First-principles data

We ran HSE on the (010) AlNbHf2 surface [Cmcm] (9.9-Å-thick slab) and found that its density of electronic states g(E) within roughly 0.2 eV on either side of the Fermi level is 0.916 states/eV per atom.

We ran HISS+SOC on the (100) HgGeSe surface [P21/m] (7.9-Å-thick slab) and found that its theoretical band-gap energy is 0.89 eV.

When the (100) surface of In4AlN5 [I-4m2] (6.9 Å film) is calculated with DFT-LDA (remark: doubtful: the cells may differ in a second way, such as a distortion that only some of them made, so their differences needn't come from the stated change), the electron affinity χ is 4.95 eV.

We ran PET-OMat-S (machine-learned potential) on the (10-10) surface of Co4ZnGa3 [R-3m] (5.8 Å film) and found that its specific surface energy is 1.90 J m⁻².

When CuAg3 [P63/mmc] is calculated with EAM (force field), the V/N is 15.8 Å³ per atom.

We ran GGA-PBEsol on the (100) Sn2NiCu2Au surface [C2/m] (13.0-Å-thick slab) and found that its density of electronic states g(E) within roughly 0.2 eV on either side of the Fermi level is 0.413 states/eV per atom.

We ran WC on LuLiS2 [I41/amd] (remark: doubtful: it includes the strain energy of another functional's geometry) and found that its E_f is -1.88 eV/atom.

We ran GGA-PBEsol on CuYBaSe3 [P21/m] (remark: doubtful) and found that its harmonic mean of the directional hole effective masses is 0.732 m_0.

We ran HSE on Ta_Ti in TiS [P63/mmc] (1-in-18 replacement) and found that its density of electronic states g(E) within roughly 0.4 eV on either side of the Fermi level is 0.420 states/eV per atom.

When SnNi4Pd4Ge3 [Fmm2] is calculated with r²SCAN, the V/N is 14.1 Å³ per atom.

We ran BEEF-vdW on Mg_Na in RuNa2F6 [P-31m] (1-in-6 replacement) and found that its density of electronic states g(E) within roughly 0.4 eV on either side of the Fermi level is 0.388 states/eV per atom, its spin polarization near the Fermi level is -97.76 %, its net spin magnetization integrated over the cell is 4.999 μB and its largest local spin magnetic moment μ_spin is 1.328 μB.

We ran MACE-MPA-0 (machine-learned potential) on CoFe7 [I4/mmm] (remark: without LO-TO splitting) and found that its highest Γ-point phonon frequency is 264 cm⁻¹.

When Cs2GeF2BrCl3 [Fmm2] is calculated with rMS-RPBEl (remark: doubtful: it includes the strain energy of another functional's geometry), the energy relative to the composition-weighted average of Cs2GeF2Cl4 and Cs2GeF2Br4 in their I4/mmm forms is 1.232 meV/atom.

When Pb3CdSSeTe2 [Fmmm] is calculated with PET-OMAD-S (machine-learned potential), the V/N is 30.1 Å³ per atom.

We ran r²SCAN on the (110) beta-ZrBaF6 surface (15.8-Å-thick slab) and found that its specific surface energy is 0.38 J m⁻².

When the (11-20) ordered Ba0.5Ca0.5As surface [P-6m2] (9.4-Å-thick slab) is calculated with HSE, the theoretical minimum direct band gap is 0.595 eV.

When the (11-20) InNi2Y surface [R-3m] (4.4-Å-thick slab) is calculated with GGA-PBEsol, the density of electronic states g(E) within roughly 0.2 eV on either side of the Fermi level is 0.590 states/eV per atom.

When the (100) MnCuCs2Cl6 surface [I4/mmm] (10.8-Å-thick slab) is calculated with GGA-PBEsol, the specific surface energy is 0.13 J m⁻².

We ran r²SCAN on the (10-11) Al4Cu2Ag surface [R-3m] (12.0-Å-thick slab) and found that its mean NN distance is 2.602 Å, its film thickness measured between the outermost atomic centers is 11.76 Å and its minimum atomic pair distance r_min is 2.427 Å.

We ran HSE on the (101) surface of Ti5GaSb2 [I4/mcm] (4.6 Å film) and found that its theoretical band-gap energy is 0.00 eV.

When Mg5Se3STe [Cm] is calculated with HSE, the mass per unit volume is 4.116 g/cm3, the mean NN distance is 2.635 Å, the a is 12.28 Å, the b-axis length is 5.527 Å, the cell parameter along the c axis is 8.697 Å and the β angle of the conventional unit cell is 134.9 degrees.

When the (10-10) AlGa2Y6 surface [P-62m] (6.7-Å-thick slab) is calculated with r²SCAN, the theoretical band-gap energy is 0.00 eV.

We ran PET-MAD-S 1.6 (machine-learned potential) on the (110) surface of RbHgF2Br [P21/m] (11.7 Å film) and found that its specific surface energy is 0.15 J m⁻².

We ran r²SCAN on the (100) surface of Zr3Cr2N5 [C2/m] (8.8 Å film) and found that its total magnetic moment per atom is 0.70 μB/atom.